{"compound": "interstitial H near the amorphous SiO2/β-Ga2O3(010) interface", "system": "depth of 3.4 Å in amorphous SiO2 from interface 1, 1 O neighbor(s) in charge state +1, 1 Si neighbor(s) in charge state -1", "method": "HSE06", "remark": "one site in one model", "total spin magnetisation in charge state 0 [μB]": 1, "IAO-based partial atomic charge on H at total charge 0 [e]": 0.01, "largest Hirshfeld atomic magnetic moment, on H, in charge state 0 [μB]": 0.90}
{"compound": "interstitial-type Cl defect near the boundary of non-crystalline Al2O3 on non-crystalline InGaZnO4", "system": "defect bonded to 1 Ga and 1 Zn at q = +1 and to 1 Ga and 1 Zn at q = -1, located in amorphous InGaZnO4 0.9 Å from interface 1", "method": "HSE06", "remark": "one site in one model; the defect moves or rebonds away from this site", "total spin magnetisation in charge state +1 [μB]": 0.00, "nearest-neighbour distance of the Cl atom (Cl–Ga), q = +1 [angstrom]": 2.186, "IAO-based partial atomic charge on Cl at total charge +1 [e]": -0.22}
{"compound": "C_O-H complex near the a-HfO2/a-InGa3Zn2O8 interface", "system": "distance from interface 1 into the amorphous HfO2: 0.1 Å", "method": "HSE06", "remark": "one site in one model; its depth differs with its charge", "total spin magnetisation in charge state +4 [μB]": 1, "largest Hirshfeld atomic magnetic moment, on C, in charge state +4 [μB]": 0.37}
{"compound": "regular Si atom (as a self-trapping site) near the interface of SiO2 on Si(001) (model 3)", "system": "d = 4.1 Å from interface 2 into a-SiO2, local coordination 4 × O", "method": "HSE06", "remark": "one site in one model", "total spin magnetisation in charge state 0 [μB]": 0.00}
{"compound": "O vacancy close to the o-HfO2(100)/a-SiO2 heterointerface", "system": "site 3.0 Å deep in the orthorhombic HfO2 layer from interface 1, bound to 4 Hf atoms", "method": "HSE06", "remark": "one site in one model", "total spin magnetisation in charge state -1 [μB]": 1, "shortest Hf–Hf internuclear distance across the vacancy with defect charge q = -1 [angstrom]": 3.35, "largest Hirshfeld atomic magnetic moment, on Hf, in charge state -1 [μB]": 0.26}
{"compound": "C on N's site with added H near the interface of Al2O3 on GaN(0001)", "system": "1.5 Å into the GaN from interface 1, the Ga face, (0001), of GaN against Al2O3", "method": "HSE06", "remark": "one site in one model; its depth differs with its charge", "total spin magnetisation in charge state +4 [μB]": 0.00}
{"compound": "Si_C defect near the SiO2/4H-SiC interface, polar-face model 3", "system": "depth 0.5 Å in 4H-SiC from interface 2, C-face (000-1) 4H-SiC/SiO2, 4-fold Si-coordinated site", "method": "HSE06", "remark": "one site in one model", "total spin magnetisation in charge state +1 [μB]": 1, "nearest-neighbour distance of the Si atom (Si–O), q = +1 [angstrom]": 1.598, "IAO-based partial atomic charge on Si at total charge +1 [e]": 0.56, "largest Hirshfeld atomic magnetic moment, on Si, in charge state +1 [μB]": 0.25}
{"compound": "Ga_Si near the interface of an a-SiO2 layer on a-InGaZnO4 (model #2)", "system": "d = 0.6 Å from interface 1 into a-SiO2, local coordination 4 × O", "method": "HSE06", "remark": "one site in one model", "total spin magnetisation in charge state 0 [μB]": 1, "nearest-neighbour distance of the Ga atom (Ga–O), q = 0 [angstrom]": 1.809, "IAO-based partial atomic charge on Ga at total charge 0 [e]": 1.11, "largest Hirshfeld atomic magnetic moment, on O, in charge state 0 [μB]": 0.67}
{"compound": "substitutional Sb at the Si dangling-bond site (three N neighbours) near the interface between Si3N4 and the polar faces of GaN", "system": "interface 2, GaN (000-1) (N face)/amorphous Si3N4, d = 5.1 Å into the Si3N4", "method": "HSE06", "remark": "one site in one model", "total spin magnetisation in charge state 0 [μB]": 0.00, "nearest-neighbour distance of the Sb atom (Sb–N), q = 0 [angstrom]": 1.991, "IAO-based partial atomic charge on Sb at total charge 0 [e]": 1.25}
{"compound": "O-decorated V_N near the interface between HfO2 and GaN(0001)", "system": "1.5 Å inside GaN from interface 1, HfO2/GaN on the (0001) Ga face", "method": "HSE06", "remark": "one site in one model; its depth differs with its charge", "total spin magnetisation in charge state -1 [μB]": 0.00, "nearest-neighbour distance of the O atom (O–Ga), q = -1 [angstrom]": 1.840, "IAO-based partial atomic charge on O at total charge -1 [e]": -0.76}
{"compound": "O dangling bond (backed by two Al) with F in place of the O near the interface of amorphous Al2O3 on monolayer WSe2", "system": "distance from interface 1 into the amorphous Al2O3: 1.3 Å", "method": "HSE06+D3(BJ)", "remark": "one site in one model", "total spin magnetisation in charge state 0 [μB]": 0.00, "nearest-neighbour distance of the F atom (F–Al), q = 0 [angstrom]": 1.828, "IAO-based partial atomic charge on F at total charge 0 [e]": -0.50}
{"compound": "Al on In's site near the interface of amorphous Al2O3 on amorphous In3GaZn2O8", "system": "2.3 Å into the amorphous In3GaZn2O8 from interface 1, at a site bonded to 5 O", "method": "HSE06", "remark": "one site in one model", "total spin magnetisation in charge state +2 [μB]": 0.00, "nearest-neighbour distance of the Al atom (Al–O), q = +2 [angstrom]": 1.705, "IAO-based partial atomic charge on Al at total charge +2 [e]": 1.26}
{"compound": "Ne/V_C-graphene (one Ne atom, single vacancy, free-standing sheet)", "system": "at the TS for diffusion through the layer", "method": "HSE06-D3(BJ) on r2SCAN+rVV10 geometries", "remark": "a lower path may be missing", "net spin moment [μB]": 2, "magnitude of the largest atomic moment opposing the main one, in its PAW sphere [μB]": 0.22, "m_max in the PAW sphere [μB]": 0.63}
{"compound": "Zn-on-B substitutional defect paired with a neighbouring H adatom in unsupported monolayer h-BN", "method": "HSE06", "remark": "such sites, shapes and spins missed their lab check", "total magnetic moment (spin only) in charge state +1 [μB]": 1, "minimum Zn–N distance for defect charge +1 [angstrom]": 1.85, "q_Bader(Zn), charge state +1 [e]": 1.20, "minimum H–N distance for defect charge +1 [angstrom]": 1.01, "q_Bader(H), charge state +1 [e]": 0.41, "total magnetic moment (spin only) in charge state 0 [μB]": 0.0}
{"compound": "V_In near the interface of Al2O3 with cation-terminated In0.5Ga0.5As(001)", "system": "within the In0.5Ga0.5As layer, 0.3 Å from its lower (001) face (cation-terminated) adjoining Al2O3 at interface 2, first shell 2 As + 3 O", "method": "HSE06", "remark": "one site in one model", "total spin magnetisation in charge state -1 [μB]": 0.00, "shortest As–As internuclear distance across the vacancy with defect charge q = -1 [angstrom]": 2.48}
{"compound": "an Al vacancy near the interface of Al2O3 on Al0.25Ga0.75N(0001)", "system": "0.8 Å into the Al0.25Ga0.75N from interface 1, the Ga face, (0001), of Al0.25Ga0.75N against Al2O3, at a site bonded to 3 N + 1 O", "method": "HSE06", "remark": "one site in one model; the defect moves or rebonds away from this site", "total spin magnetisation in charge state +4 [μB]": 1, "shortest N–N internuclear distance across the vacancy with defect charge q = +4 [angstrom]": 1.09, "largest Hirshfeld atomic magnetic moment, on N, in charge state +4 [μB]": 0.73}